Q: What does DFT (r2SCAN) give for Ba2Si3 in Cmcm, No. 63?
A: The calculated density is 4.33 g/cc.